We ran RPBE on r2SCAN geometries on iridium in place of an titanium atom in amorphous Ru50Ti50 (mean over sites) (remark: not checked against measurements; a learned potential made the glass; only 1 site gave a value; sites were chosen for an easy hop of the host's atom) and found that its binding energy to a neighbouring Ti vacancy (positive if they attract) is 0.05 eV and its barrier to hop into a neighbouring Ti vacancy is 1.35 eV.
When molybdenum in place of an titanium atom in amorphous Ti47N33O20 (mean over sites) is calculated with r2SCAN (remark: not checked against measurements; a learned potential made the glass; sites were chosen for an easy hop of the host's atom), the binding energy to a neighbouring Ti vacancy (positive if they attract) is -0.17 eV.
We ran RPBE on r2SCAN geometries on Mo on Ti's site in amorphous TiN (mean over sites) (remark: not checked against measurements; a learned potential made the glass; sites were chosen for an easy hop of the host's atom) and found that its binding energy to a neighbouring Ti vacancy (positive if they attract) is -0.03 eV.
When tin in place of an titanium atom in amorphous Ti42C17N41 (mean over sites) is calculated with r2SCAN (remark: not checked against measurements; a learned potential made the glass; some hops differ from the host atom's; sites were chosen for an easy hop of the host's atom), the binding energy to a neighbouring Ti vacancy (positive if they attract) is 0.84 eV.
We ran r2SCAN on sodium in place of an titanium atom in amorphous TiN (mean over sites) (remark: not checked against measurements; a learned potential made the glass; some hops differ from the host atom's; sites were chosen for an easy hop of the host's atom) and found that its binding energy to a neighbouring Ti vacancy (positive if they attract) is 0.03 eV and its activation energy of the vacancy hop relative to Ti's own (barrier difference less binding) is -0.93 eV.
We ran PBEsol on r2SCAN geometries on molybdenum in place of an titanium atom in amorphous Ti38B25N37 (mean over sites) (remark: not checked against measurements; a learned potential made the glass; sites were chosen for an easy hop of the host's atom) and found that its binding energy to a neighbouring Ti vacancy (positive if they attract) is -0.18 eV.
When ruthenium in place of an titanium atom in amorphous TiN (mean over sites) is calculated with r2SCAN (remark: not checked against measurements; a learned potential made the glass; only 2 sites gave a value; sites were chosen for an easy hop of the host's atom), the binding energy to a neighbouring Ti vacancy (positive if they attract) is -0.06 eV.
When Y on Ti's site in amorphous TiN (mean over sites) is calculated with r2SCAN (remark: not checked against measurements; a learned potential made the glass; sites were chosen for an easy hop of the host's atom), the binding energy to a neighbouring Ti vacancy (positive if they attract) is 0.31 eV, the barrier to hop into a neighbouring Ti vacancy is 0.98 eV and the activation energy of the vacancy hop relative to Ti's own (barrier difference less binding) is -0.67 eV.
When iridium in place of an titanium atom in amorphous TiB2 (mean over sites) is calculated with PBEsol on r2SCAN geometries (remark: not checked against measurements; a learned potential made the glass; some hops differ from the host atom's; sites were chosen for an easy hop of the host's atom), the binding energy to a neighbouring Ti vacancy (positive if they attract) is 0.08 eV and the activation energy of the vacancy hop relative to Ti's own (barrier difference less binding) is -0.47 eV.
When W on Ti's site in amorphous Ti42C17N41 (mean over sites) is calculated with r2SCAN (remark: not checked against measurements; a learned potential made the glass; sites were chosen for an easy hop of the host's atom), the binding energy to a neighbouring Ti vacancy (positive if they attract) is 0.11 eV, the barrier to hop into a neighbouring Ti vacancy is 2.13 eV and the activation energy of the vacancy hop relative to Ti's own (barrier difference less binding) is 0.61 eV.
We ran PBEsol on r2SCAN geometries on hafnium in place of an titanium atom in amorphous TiN (mean over sites) (remark: not checked against measurements; a learned potential made the glass; sites were chosen for an easy hop of the host's atom) and found that its binding energy to a neighbouring Ti vacancy (positive if they attract) is 0.15 eV, its barrier to hop into a neighbouring Ti vacancy is 1.79 eV and its activation energy of the vacancy hop relative to Ti's own (barrier difference less binding) is 0.25 eV.